Simulation summary

According to B3LYP-D4/C-PCM with 12 explicit outer waters, [WO(O<sub>2</sub>)<sub>2</sub>(H<sub>2</sub>O)<sub>2</sub>] (solvent: water) (pentagonal bipyramidal, singlet, ligand bound by 4 O; ligand, in any protonation state: peroxide) has a mean bond length from W to the ligand's O of 1.954 Å, a mean bond length from W to oxo of 1.727 Å, a mean bond length from W to water of 2.196 Å, a number of hydrogen bonds donated to the outer waters of 4 and a number of hydrogen bonds accepted from the outer waters of 4.